First-principles data

non-crystalline SiO<sub>2</sub> with 4.1 surface OH groups per square nanometer, reaction [C4H7O2]* + Ru(EtCp)2 → EtCp* + [C4H7O2]Ru(EtCp) (Ru(EtCp)2 = bis(ethylcyclopentadienyl)ruthenium) at a full inhibitor layer of butanoic acid (bound by nPrCOOH + OH* → C4H7O2* + H2O; 3.4 per nm²), less one molecule per cell,, 1.45 nm² cell, gas at 10 Pa
functional: transition-state theory on HSE06-D3(BJ)//r2SCAN+rVV10
remark: not checked against measurements; from a constrained structure, not a true saddle; one patch of a glass that a learned potential made; the slab has a lower form; with estimated vibrations
log10 of the net rate per site in s⁻¹, ignoring competing reactions (150 °C): -46.4
log10 of the net rate per site in s⁻¹, ignoring competing reactions (250 °C): -38.2
log10 of the net rate per site in s⁻¹, ignoring competing reactions (350 °C): -32.5